First-principles data

compound & case & functional & remark & result \\
\hline
amorphous SiO$_{2}$ with an areal fluorine density of 4.1 atoms/nm² & etch step (*O)2SiF2 + CHF3(g) → (*O)SiF3 + *OCHF2 (CHF3 breaking the Si-O back bond; once the site has reacted with 1 HF), Si center, neighbors before reaction F (1.56 Å), F (1.57 Å), O (1.60 Å) and O (1.60 Å), scission of the 1.60 Å bond, 1.45 nm² cell & r2SCAN+rVV10 & one edge is a state of the slab's back; one patch of a glass that a learned potential made; one site of one small amorphous model; the surface is metastable, as it has a lower form & E$_{HOMO}$ (slab, before reaction, vs. vacuum) -8.84 eV; E$_{LUMO}$ − E$_{vac}$ of the slab before reaction -2.33 eV \\
otherwise passivated Si(001)-(2×1):Cl surface & reaction Ga(CH3)3(g) → Ga(CH3)2* + CH3* (dissociative adsorption) at the two atoms of one dimer (bare Si and bare Si), simulation cell of area 2.36 nm² & r2SCAN+rVV10 & its k-points omit Γ, so the gap may be too wide & pre-reaction HOMO level of the slab relative to E$_{vac}$ -6.06 eV; vacuum-referenced LUMO level of the slab prior to the reaction -4.90 eV \\